First-principles data

monoclinic TaWO5 (C2/c, monoclinic) / r2SCAN+U / rigidity modulus: 106 GPa / elastic modulus: 275 GPa
tetragonal Ti10CrSb5 (I422, tetragonal) / r2SCAN meta-GGA / rigidity modulus: 65 GPa / elastic modulus: 165 GPa
rhombohedral Ti2Be3Ga (R-3m, rhombohedral) / r2SCAN meta-GGA / rigidity modulus: 120 GPa / elastic modulus: 276 GPa
wurtzite-derived Zn3WN4 / r2SCAN meta-GGA / rigidity modulus: 67 GPa / elastic modulus: 176 GPa
orthorhombic caesium dihydrogen arsenate (CsH2AsO4) (Fdd2, orthorhombic) / r2SCAN+rVV10 / rigidity modulus: 9 GPa / elastic modulus: 25 GPa
tetragonal K2NaVOF5 (I4mm, tetragonal) / r2SCAN+U / rigidity modulus: 30 GPa / elastic modulus: 76 GPa
anti-Ruddlesden-Popper Ca4Sb2O / r2SCAN meta-GGA / rigidity modulus: 37 GPa / elastic modulus: 90 GPa
rhombohedral SrTi(BO3)2 (R-3, rhombohedral) / r2SCAN meta-GGA / rigidity modulus: 54 GPa / elastic modulus: 141 GPa
Fe3Pt4Al (Pmmm) / r2SCAN meta-GGA / rigidity modulus: 81 GPa / elastic modulus: 216 GPa
trigonal K3V3O8 (P-3m1, trigonal) / r2SCAN+U / rigidity modulus: 36 GPa / elastic modulus: 90 GPa
Ti4NbTe8 (Cm) / r2SCAN+rVV10 / rigidity modulus: 34 GPa / elastic modulus: 82 GPa
TaGe2 (P6222) / DFT (PBEsol) / rigidity modulus: 116 GPa / elastic modulus: 283 GPa
monoclinic LiVSi2O6 (C2/c, monoclinic) / r2SCAN+U+rVV10 / rigidity modulus: 73 GPa / elastic modulus: 186 GPa
NaHgPO4 (Cmcm) / r2SCAN meta-GGA / rigidity modulus: 36 GPa / elastic modulus: 93 GPa
Sc2TiO5 (Cmcm) / r2SCAN meta-GGA / rigidity modulus: 70 GPa / elastic modulus: 185 GPa
monoclinic Co2GeP (P21/c, monoclinic) / r2SCAN meta-GGA / rigidity modulus: 119 GPa / elastic modulus: 295 GPa
AgCoF6 (P-1) / r2SCAN+U / rigidity modulus: 19 GPa / elastic modulus: 46 GPa
orthorhombic Ta5Mo6Fe (Immm, orthorhombic) / r2SCAN meta-GGA / rigidity modulus: 90 GPa / elastic modulus: 239 GPa
NiAs-type titanium monoantimonide / r2SCAN meta-GGA / rigidity modulus: 47.5 GPa / elastic modulus: 122 GPa
monoclinic sodium monosilicide (NaSi) (C2/c, monoclinic) / r2SCAN meta-GGA / rigidity modulus: 11 GPa / elastic modulus: 28 GPa
triclinic MgV3O8 (P1, triclinic) / r2SCAN meta-GGA / rigidity modulus: 60 GPa / elastic modulus: 158 GPa
HfCo2B2 (I4/mmm) / r2SCAN meta-GGA / rigidity modulus: 181 GPa / elastic modulus: 441 GPa
monoclinic Bi2(SeO3)2(SeO4) (C2/c, monoclinic) / r2SCAN+rVV10 / rigidity modulus: 24 GPa / elastic modulus: 62 GPa
cubic Tl2Pt2O7 (Fd-3m, cubic) / r2SCAN meta-GGA / rigidity modulus: 93 GPa / elastic modulus: 242 GPa
rhombohedral Ca2InSbO6 (R3, rhombohedral) / r2SCAN meta-GGA / rigidity modulus: 69 GPa / elastic modulus: 179 GPa
cubic Dy4NiHg (F-43m, cubic) / r2SCAN meta-GGA / rigidity modulus: 28 GPa / elastic modulus: 74 GPa
orthorhombic Sc6Au5Cd (Cmmm, orthorhombic) / r2SCAN meta-GGA / rigidity modulus: 36 GPa / elastic modulus: 98 GPa
rhombohedral Fe8Ga (R-3, rhombohedral) / r2SCAN meta-GGA / rigidity modulus: 77 GPa / elastic modulus: 199 GPa
orthorhombic MnFeB2 (Pmc21, orthorhombic) / r2SCAN meta-GGA / rigidity modulus: 176 GPa / elastic modulus: 404 GPa
hexagonal MoRu7 (P-6m2, hexagonal) / r2SCAN meta-GGA / rigidity modulus: 195.8 GPa / elastic modulus: 490 GPa
Ti2NbTl (P4/mmm) / r2SCAN meta-GGA / rigidity modulus: 51 GPa / elastic modulus: 133 GPa
orthorhombic BaMg2Se3 (Immm, orthorhombic) / r2SCAN+rVV10 / rigidity modulus: 28 GPa / elastic modulus: 71 GPa